ZnMn2O8 (zinc manganese oxide) (P-3) by r2SCAN+rVV10 → number of electrons in occupied 3d states per Zn atom 9.8, VBM-referenced center of mass of the occupied Zn 3d partial DOS -4.25 eV, number of electrons in occupied 3d states per Mn atom 4.7, VBM-referenced center of mass of the occupied Mn 3d partial DOS -4.23 eV, number of electrons in occupied 2p states per O atom 4.6, VBM-referenced center of mass of the occupied O 2p partial DOS -2.24 eV
Sr2Mg4SnGe3 (P-4m2) by r²SCAN → number of electrons in occupied 5s states per Sn atom 1.7, Sn 5s-band center vs. EF (occupied states) -7.36 eV, number of electrons in occupied 5p states per Sn atom 3.5, Sn 5p-band center vs. EF (occupied states) -2.49 eV, number of electrons in occupied 4s states per Ge atom 1.7, Ge 4s-band center vs. EF (occupied states) -8.19 eV